Q: What does DFT (r2SCAN) give for the (10-13) surface of B82-Zr2Al (P63/mmc)?
A: The work function φ is 3.61 eV.